Computed values

Formula  Case  Functional  Remark  Ir 4f7/2 core-level binding energy (CLBE, Fermi-level reference, aligned to one measured peak) [eV]  Ir 4f7/2 binding energy shift relative to the substrate peak [eV]
bare Ir(111)  surface Ir atom (bonded to 9 Ir, and to W of the adsorbate; level with the adsorbate-free surface's top heavy atom) beside the adsorbed product of the step W(CO)6 → W(CO)5* + CO*, coverage 0.98 per nm²  PBEsol ΔSCF on r2SCAN+rVV10 geometries  its lab check passed, but had no case like this; the product may have lower forms  60.43  -0.38